InGa2AlP4 (Cm), Ge substituting for Ga (site 2 of 2), 25% Ge by PBEsol → calculated max. energy gap near E_F 0.267 eV, calculated E_LUMO − E_HOMO 0.000 eV
AlInPSb (Pmm2, #25) by r²SCAN → calculated max. energy gap near E_F 0.518 eV, calculated E_LUMO − E_HOMO 0.518 eV